Simulation summary

compound  symmetry  case  theory  vacuum work function [eV]
AuY(100) surface  Cmcm, orthorhombic  11.1 Å slab  DFT (r2SCAN)  3.32